optB88-vdW predicts that PtAl4Ga [#123] has a V/N of 18 Å3/atom.